perovskite CaTiO₃:Nb,N (1 Nb_Ti + 1 N_O per 8 f.u.), lowest in energy of the arrangements tried, cell shape and volume relaxed, space group P1; r2SCAN+rVV10 (remark: not checked against measurements); O weight at the conduction band minimum (CBM) 0.05
anatase polymorph of TiO₂ with substitution of 1 Ti by V and 1 O by N in every 8 formula units, most stable ordering identified (Cm), optimized at zero stress; r2SCAN+rVV10 (remark: not checked against measurements); O weight at the conduction band minimum (CBM) 0.05